At the r2SCAN on HSE06 geometries level, zirconium-site tantalum neighboring an oxygen monovacancy in m-zirconium(IV) oxide (charge 0, spin 1/2, on the O site with 4 Zr at a mean 2.21 Å, about C1 symmetry, nucleus: Zr with 6 O at 2.08 to 2.22 Å, 3.34 Å from the atom with the most spin) (remark: hardly checked against measurements for such a metal; the isotropic part lacks core polarization; in a test radical the isotropic part was over 25% off the all-electron value) shows a b(⁹¹Zr) (axial hf coupling, A∥ = a + 2b) of -3.03 MHz.